With RPBE//rev-vdW-DF2, we obtain for CH3CH2I* → C2H5* + I* on Ru(0001) precovered with 2.0 CH2CHCHCH2/nm² (A = 1.02 nm²) (remark: the barrier may be too low, as DFT didn't follow the whole path; any barrier to entering the layer is left out) a transition-state energy referenced to the vapour-phase reactant of 0.08 eV.
Calculations on the reaction Mo(CH2CHCH2)Cp(CO)2* → Mo(CH2CHCH2)(CO)2* + (Cp)* on Mo(321) precovered with 10.8 NH per nm² (1.67 nm² cell) with RPBE//rev-vdW-DF2 (remark: the path may rise further; only an estimate, as no saddle converged) yield a transition-state energy referenced to the vapour-phase reactant of 3.04 eV.
With optB88-vdW//rev-vdW-DF2, we obtain for HCOOH* → CHOH* + O* on Ir(111) precovered with 2.9 CH2CHCH2/nm² (A = 1.03 nm²) (remark: the same calculation in rev-vdW-DF2 missed its lab check on clean surfaces' barriers; any barrier to entering the layer is left out) a transition-state energy referenced to the vapour-phase reactant of 0.31 eV.